First-principles data

crystal & space group & case & theory & remark & result \\
\hline
Mg & I4/mmm & - & r2SCAN meta-GGA & not checked against measurements; in this method it relaxed into a higher symmetry; the lattice has imaginary phonons at 295 K in one or more functionals & open-sheet share of the Fermi surface area 52 %; closed electron pockets, proportion of FS area 48 % \\
TiO$_2$ in the rutile structure with Ti partially replaced by La and Ta (1 and 1, respectively, in 8 formula units) & - & lowest-energy ordering found, stress-free lattice, symmetry P1, ideal rutile axes chosen so that a ≤ b, single domain, mechanically clamped response at 0 K & DFT (PBEsol) & the same calculation in r2SCAN+rVV10 missed its lab check; the rutile cell is partly reconstructed; the cell is polar, so this may be a frozen ferroelectric's response; undoped rutile TiO2 comes out much too soft & mean static relative permittivity 33.2; ε$_a$(0) 28.1; static relative permittivity along the b axis 28.0; static relative permittivity along the c axis 43.6 \\
gaseous PbOF2 & - & name: difluorooxolead & ωB97M-V without VV10//ωB97X-D3(BJ) & not checked against measurements & static electronic polarizability (α$_{xx}$ + α$_{yy}$ + α$_{zz}$)/3 6.46 Å3 \\
InGaZnO$_4$ (amorphous, 6.9 surface OH per nm²) & - & surface Ga atom (bonded to 4 O, and to O of the adsorbate; 2.6 Å below the adsorbate-free surface's top heavy atom) beside intact adsorbed EtOH, at a coverage of 0.86/nm² & PBEsol ΔSCF on r2SCAN+rVV10 geometries & its lab check passed, but had no case like this; one small patch, and a learned potential made the glass; the surface is metastable, as it has a lower form & XPS chemical shift of Ga 2p3/2 from the substrate component 0.49 eV \\